When a complex of a substitutional N impurity and a substitutional Au impurity in diamond cubic Si (charge 0, spin 1, about C3v symmetry, nucleus: Au with 3 Si at 2.41 Å, part of the defect and with the most spin) is calculated with r2SCAN on HSE06 geometries (remark: the ground state is unsure), the N↑ − N↓ in the atom's Voronoi cell is 0.371 electrons.